Simulation summary

When LaCu2 (No. 191) (DFT-r2SCAN optimised crystal structure) is calculated with r2SCAN, the mean Fermi velocity v_F is 6.37 ×10⁵ m/s.

When an In atom (bonded to 4 O and 1 H; to 5 O without the defect; 1.90 Å from the defect) at an O vacancy holding one H (charge -1; as H on metal; the missing O was bonded to 1 In and 2 Ga; nearest metals Ga at 1.6 Å, In at 2.1 Å, Ga at 2.5 Å, Zn at 3.4 Å and In at 3.5 Å) in reduced-density amorphous InGaZnO4 (ρ = 5.53 g cm⁻³) is calculated with r2SCAN (remark: such values missed their lab check, which had only other elements; a learned potential made the glass; metals trap two of the electrons, and in HSE06 such forms are almost never as stable as charge +1; includes a lasting rearrangement of the glass), the ¹¹⁵In quadrupolar coupling constant C_Q is 186 MHz and the η (EFG) is 0.76.